First-principles data

Compound  System  Method  Remark  Log10 of the uptake rate on W(110) over that on Si3N4 (150 °C)  Log10 of the uptake rate on W(110) over that on Si3N4 (250 °C)  Log10 of the uptake rate on W(110) over that on Si3N4 (350 °C)
clean W(110) vs. a-Si3N4 bearing 4.3 NH2/nm² and 4.3 NH/nm²  initial uptake of Mo(CO)6 after the inhibitor aniline (100 Pa; a layer with a one-molecule gap in each cell wherever it stays), precursor at 10 Pa  transition-state theory on r2SCAN+rVV10 (no better than guessing on published processes)  this method missed its lab check on sticking probabilities; first steps on ideal surfaces, not a film's selectivity; one patch of a glass that a learned potential made; the slab has a lower form; this approach missed its lab check on selectivity; uptake on W(110) may be too high  11.8  10.3  9.3